Calculated properties

α-cristobalite SiO2(101) slab terminated by 2.4 Me3SiO and 2.4 OH groups per nm² of surface, C atom (in a molecule with no bond to the surface; bonded to 4 C; one of 2 alike) of intact adsorbed 2,2,6,6-tetramethyl-3,5-heptanedione (enol), surface coverage 0.61 nm⁻² | PBEsol ΔSCF on r2SCAN+rVV10 geometries (remark: not checked against measurements; one of several forms of this termination) | core-level C 1s binding-energy shift (relative to C bonded to 4 C in gaseous Hthd, a mean over 2 such atoms): -0.41 eV